First-principles data

Calculations on the (111) tetragonal SmFe4Al8 surface in I4/mmm with r²SCAN yield a surface energy γ of 1.8 J/m².
Calculations on the (210) orthorhombic ZnGeN2 surface with r²SCAN yield a surface energy γ of 1.9 J/m².
With r²SCAN, we obtain for the (010) orthorhombic Y11Mg9Co4 surface in Cmmm a surface energy γ of 0.9 J/m².
Calculations on the (132) orthorhombic Cd2ZnS3 surface in Imm2 with r2SCAN+rVV10 yield a surface energy γ of 0.6 J/m².